Computed values

LDA predicts that a Cu dopant on a Ge site in a sheet of Ge2AlTaO6 (1/6 substitution) (remark: doubtful: it includes the strain energy of another functional's geometry) has a substitution energy E_sub of 2.56 eV.
PET-OMat-S (machine-learned potential) gives a Fe dopant on a Ni site in NiGe (space group P4/nmm, #129) (1/16 substitution) a substitution energy E_sub of 0.47 eV.
r²SCAN gives a Mn dopant on a Fe site in calcite-type FeBO3 (1/8 substitution) a substitution energy E_sub of -0.92 eV.
r²SCAN+SOC gives a Si dopant on an In site (next to 3 As and 1 Sb) in In3GaAsSb3 (space group R3m, #160) (1/12 substitution) a substitution energy E_sub of 1.71 eV.
LDA predicts that a Zn dopant on a Cu site in Cu3VSe4 (space group P-43m, #215) (1/12 substitution) (remark: doubtful: it includes the strain energy of another functional's geometry) has a substitution energy E_sub of 0.36 eV.
SevenNet-0 (machine-learned potential) predicts that Cu substituting for Ir in Ba6IrPt2 (space group R-3) (1 in 4) has a substitution energy E_sub of 0.19 eV.
PBEsol gives a Si dopant on a Ga site (next to 2 Ga, 6 Zn and 4 Zr) in Zr2Zn3Ga3 (space group Pmmm, #47) (1/12 substitution) a substitution energy E_sub of 0.11 eV.
SOGGA gives a Zr dopant on a Ba site in BaSi2 (space group P4_332, #212) (1/8 substitution) (remark: doubtful) a substitution energy E_sub of 1.72 eV.
HSE06 gives a Co dopant on an Ir site (site 2 of 2) in RuIr3 (space group I4/mmm, #139) (1/24 substitution) (remark: doubtful) a substitution energy E_sub of 0.10 eV.
HSE06 gives a Hf dopant on a Ti site in TiNb2Al2 (space group P4/mbm, #127) (1/6 substitution) a substitution energy E_sub of -0.19 eV.
HSE06 predicts that a Sn dopant on an As site (site 1 of 4) in In5AlN2As4 (space group P3m1, #156) (1/12 substitution) has a substitution energy E_sub of 1.80 eV.
HSE06 gives an Au dopant on a Pd site (site 1 of 3) in Pd3Al (space group P4/mbm, #127) (1/24 substitution) (remark: doubtful: it includes the strain energy of another functional's geometry) a substitution energy E_sub of 0.23 eV.
PBEsol predicts that a Pd dopant on a Cd site in chalcopyrite CdSiAs2 (1/10 substitution) has a substitution energy E_sub of 0.56 eV.
PBEsol gives a Cl dopant on an O site (site 3 of 3) in La2CrO6 (space group C2/c, #15) (1/24 substitution) a substitution energy E_sub of 1.98 eV.
PBEsol predicts that a Ge dopant on a Ga site in CaPtPdGa2 (space group I-4m2, #119) (1/10 substitution) has a substitution energy E_sub of -0.03 eV.
MACE-MPA-0 (machine-learned potential) gives an Er dopant on a Pt site in PtCu3 (space group Pm-3m, #221) (1/8 substitution) a substitution energy E_sub of 0.37 eV.